Computed values

Q: What does BEEF-vdW give for HfLi2Au2Hg (Cm)?
A: The V/N is 18.9 Å³/atom.

Q: What does DFT (r2SCAN) give for Ni3Ti2 (Cmcm)?
A: The formation enthalpy is -0.42 eV per atom.